DFT results

cubic AgWO3 (Pm-3m) was studied in PET-OMat-S (machine-learned potential), where its softest optical mode frequency at q = 0 (negative if unstable) equals 76.72 1/cm.
Within PET-OMAD-S (machine-learned potential), tetragonal ordered Ca3AsCl1.5Br1.5 (P-4m2) is found to have a softest optical mode frequency at q = 0 (negative if unstable) of 33.89 1/cm.
Within DFT-PBEsol, cubic HfW (Pm-3m) (ε_biax = +2.4% in the (110) plane, all other strains zero) is found to have a softest optical mode frequency at q = 0 (negative if unstable) of 142.9 1/cm.
Within GFN1-xTB (tight binding), In2Al3P5 (Imm2) is found to have a softest optical mode frequency at q = 0 (negative if unstable) of 56.95 1/cm.